At the transition-state theory on HSE06-D3(BJ)//r²SCAN+rVV10 with a ωB97M-V cluster correction level, the reaction SiH3Cl(g) → SiH3* + Cl* (dissociative adsorption) at the two atoms of one dimer (bare Si and bare Si) on otherwise H-covered Si(001)-2×1 (2.36 nm² cell) (remark: r2SCAN+rVV10 missed its lab check on barriers) shows a log10[k(800 °C)/s⁻¹], starting from the adsorbed state of 11.0 and a log10[k(1000 °C)/s⁻¹], starting from the adsorbed state of 11.3. At the transition-state theory on ωB97M-V//r²SCAN+rVV10 with a CCSD(T) cluster correction level, the reaction SiH3CH3(g) → SiH3* + CH3* (dissociative adsorption) at the two atoms of one dimer (bare Ge and bare Ge) on otherwise H-covered Si(001)-2×1 (2.36 nm² cell) (remark: r2SCAN+rVV10 missed its lab check on barriers) shows a log10[k(800 °C)/s⁻¹], starting from the adsorbed state of 5.1 and a log10[k(1000 °C)/s⁻¹], starting from the adsorbed state of 6.2. At the transition-state theory on rev-vdW-DF2//r²SCAN+rVV10 level, the reaction C3H8(g) → CH(CH3)2* + H* (dissociative adsorption; CH(CH3)2 goes to the Si atom and H to the C atom) at an atom of a step's edge and a top atom bonded to it (bare C and bare Si) on 4H-SiC(0001) with bilayer-height steps and H termination away from the reaction site (2.62 nm² surface cell) (remark: r2SCAN+rVV10 missed its lab check on barriers) shows a log10[k(1100 °C)/s⁻¹], starting from the adsorbed state of 9.1. At the transition-state theory on r²SCAN+rVV10 level, the etch step (*N)2SnF2 + HCl(g) → (*N)SnClF2 + *NH (HCl breaking the Sn-N back bond; once the site has reacted with 1 HF; Sn in place of the reacting Si atom; the site also has a dative bond to *NH2) on β-Si3N4(0001) with 6.0 NH2 and 6.0 NH per nm² (1.50 nm² cell) (remark: this method missed its lab check on barriers; a higher saddle may lie on the way; a lower adsorbed state, with the proton already passed, may exist; a proton is already shared or passed in the adsorbed state) shows a log base 10 of the per-second reaction rate constant of the adsorbed species at 25 °C of -35.3, a log base 10 of the per-second reaction rate constant of the adsorbed species at 250 °C of -14.8 and a log base 10 of the per-second reaction rate constant of the adsorbed species at 600 °C of -3.7. According to transition-state theory on RPBE//r²SCAN+rVV10, the reaction Cl* + H* → HCl(g) (recombinative desorption; both atoms leave one Ge atom) with both atoms from the first of two neighbouring top atoms that aren't dimerised (GeH-Cl and GeH-H) on H/Ge(001)-(2×1), H-covered everywhere but the reaction site (2.56 nm² surface cell) (remark: r2SCAN+rVV10 missed its lab check on barriers) has a log10(k/s⁻¹) at 300 °C of 0.1, a log10(k/s⁻¹) at 400 °C of 2.2 and a log10(k/s⁻¹) at 500 °C of 3.7. At the transition-state theory on rev-vdW-DF2//r²SCAN+rVV10 level, the reaction O-H* + SiH3(NSi2H6) → O-SiH2(NSi2H6)* + H2 (first ligand exchange) on amorphous SiO₂ surface with an OH density of 4.1 nm⁻² (1.45 nm² surface cell) (remark: r2SCAN+rVV10 missed its lab check on barriers; one patch of a glass that a learned potential made) shows a log10[k(300 °C)/s⁻¹], starting from the adsorbed state of 0.1 and a log10[k(400 °C)/s⁻¹], starting from the adsorbed state of 1.8. According to transition-state theory on r²SCAN+rVV10, the reaction O-H* + O-Si(OEt)3* → (O)2Si(OEt)2* + EtOH (later ligand exchange; following O-H* + Si(OEt)4 → O-Si(OEt)3* + EtOH; the grafted Si is bonded to one O of the surface) on hydroxylated α-Al2O3(0001), with 15.3 bridging OH per nm² (1.37 nm² cell) (remark: this method missed its lab check on barriers) has a log10(k/s⁻¹) at 100 °C of -2.5, a log10(k/s⁻¹) at 200 °C of 0.6, a log10(k/s⁻¹) at 300 °C of 2.6 and a log10(k/s⁻¹) at 400 °C of 4.0.